First-principles data

compound & space group & case & method & result \\
\hline
WC (tungsten carbide) & No. 194 & (10-10) facet, 10.1 Å thick film & DFT (PBE) & density of states within about 0.2 eV of the Fermi energy 0.347 states/eV per atom \\
tetragonal ZrOS & No. 129 & (100) facet, 14.4 Å thick film & r²SCAN+D3(BJ) & surface formation energy 1.25 J/m^2 \\
LiRuN & P63mc & under +1.6% of biaxial strain in the (0001) plane (on the ordered crystal's own axes) & DFT (PBEsol) & computed largest energy gap near the Fermi level 0.338 eV; computed E_gap (HOMO-LUMO) 0.338 eV \\
BiSbTe3 & P2/m & - & PBE+D3(BJ) & length of lattice vector a 7.506 Å; b 4.325 Å; lattice parameter c 10.30 Å; D_calc 7.308 g/cm3; average nearest-neighbor distance 3.053 Å; lattice angle β of the conventional cell 104.1 ° \\